{"formula": "FeMnPtNi", "sg": "P2/m", "xc": "DFT-PBEsol", "remark": "not the ground state", "ρ [g/cm^3]": 12.40, "mean nearest-neighbour distance [Å]": 2.561, "a [Å]": 4.406, "unit cell dimension b [Å]": 2.614, "lattice constant c [Å]": 4.468, "∠(a, c) of the conventional cell [degrees]": 108.5}